| Crystal | Case | Method | Remark | Result |
|---|---|---|---|---|
| hydroxylated α-quartz SiO2(0001) (9.7 geminal silanols/nm²) | ordered monolayer of the silanetriol C8H20O3Si (O-H* + R-Si(OH)3 → O-Si(OH)2R* + H2O, R = octyl) | optB88-vdW on rev-vdW-DF2 geometries | not checked against measurements; the silanes aren't cross-linked; a small difference, which magnifies errors | incremental reaction energy per added molecule (3.25 → 4.87 nm⁻², negative if exothermic) -1.5 eV |
| Al(C2H5)3Cl* + TaCl4* → Al(C2H5)2Cl* + Ta(C2H5)Cl4* step on the (110) surface of Al3Ta with Al termination | - | optB88-vdW//rev-vdW-DF2 | this method puts whole depositions too far uphill; the program warned about an electronic state | ΔEr (each adsorbed species calculated separately) 0.38 eV |
| gas-phase reaction AlH2(iPr) → AlH2 + iPr | - | PBE0-D3(BJ) | not checked against measurements | reaction enthalpy for bond cleavage at 298 K 279.3 kJ/mol; reaction entropy at 298 K and 1 bar 164 J/(mol K) |
| amorphous indium gallium oxide with an atomic In:Ga ratio of 1:5 | Ga atom (neighbours O at 1.85, 1.89, 1.92, 1.97 and 2.11 Å; nearest metal Ga at 2.91 Å; 4.99 Å from the defect) at an O vacancy (charge +1; the missing O was bonded to 1 In and 3 Ga; nearest metals Ga at 1.9 Å, Ga at 2.2 Å, Ga at 2.3 Å, In at 2.5 Å and Ga at 3.4 Å) | LAK on r2SCAN geometries | a learned potential made the glass; this form is never the stable one in HSE06 | l = 0 component of the spin population in the atom's PAW augmentation sphere 0.005 electrons; on-site p spin magnetisation within the PAW radius 0.004 electrons; on-site d spin population (PAW sphere) 0.001 electrons |